With r²SCAN on HSE06 geometries, we obtain for the calcium–magnesium complex (CaGa–MgGa) in α-GaN (charge 0, spin 1, about C1 symmetry, nucleus: N with 3 Ga at 1.95 to 1.99 Å and 1 Ca at 2.27 Å, 3.85 Å from the atom with the most spin) a C$_{Q}$(¹⁴N) of 1.94 MHz and a ∫(ρ↑ − ρ↓) dV over the atom's Voronoi cell of 0.542 electrons. Calculations on the nitrogen–tantalum complex (NO–TaHf) in orthorhombic HfO$_{2}$ (#29) (charge +1, spin 1/2, on the O site with 3 Hf at a mean 2.10 Å, about C1 symmetry, nucleus: N with 1 Ta at 2.00 Å and 2 Hf at 2.25 to 2.26 Å, part of the defect and with the most spin) with r²SCAN on HSE06 geometries (remark: the electron may be partly the host's own) yield a C$_{Q}$(¹⁴N) of 5.46 MHz and a ∫(ρ↑ − ρ↓) dV over the atom's Voronoi cell of 0.807 electrons. Calculations on the carbon–sulfur complex (CB–SN) in c-BN (charge +1, spin 1/2, about C3v symmetry, nucleus: N with 1 C at 1.46 Å and 3 B at 1.56 to 1.61 Å, 1.46 Å from the atom with the most spin, mean of 3 alike) with r²SCAN on HSE06 geometries yield a C$_{Q}$(¹⁴N) of 2.66 MHz and a ∫(ρ↑ − ρ↓) dV over the atom's Voronoi cell of 0.003 electrons. Calculations on the aluminum–aluminum complex (AlSi–AlSi) in orthorhombic Si$_{2}$N$_{2}$O (#36) (charge 0, spin 1, about C1 symmetry, nucleus: N with 2 Si at 1.76 to 1.77 Å and 1 Al at 1.89 Å, 2.91 Å from the atom with the most spin) with r²SCAN on HSE06 geometries yield a C$_{Q}$(¹⁴N) of 3.42 MHz and a ∫(ρ↑ − ρ↓) dV over the atom's Voronoi cell of 0.613 electrons. With r²SCAN on HSE06 geometries, we obtain for iridium at an interstitial site (Ir$_{i}$) in β-Si$_{3}$N$_{4}$ (charge +2, spin 1/2, about Ci symmetry, nucleus: N with 3 Si at 1.75 to 1.76 Å and 1 Ir at 2.53 Å, 2.53 Å from the atom with the most spin, mean of 2 alike) a C$_{Q}$(¹⁴N) of -1.17 MHz and a ∫(ρ↑ − ρ↓) dV over the atom's Voronoi cell of 0.125 electrons. Calculations on tin incorporated on the aluminum sublattice (SnAl) in wurtzite AlN (#186) (charge 0, spin 1/2, about Cs symmetry, nucleus: N with 3 Al at 1.89 to 1.91 Å and 1 Sn at 2.10 Å, 2.1 Å from the atom with the most spin) with r²SCAN on HSE06 geometries (remark: this charge is never the stable one) yield a C$_{Q}$(¹⁴N) of 1.47 MHz and a ∫(ρ↑ − ρ↓) dV over the atom's Voronoi cell of 0.012 electrons.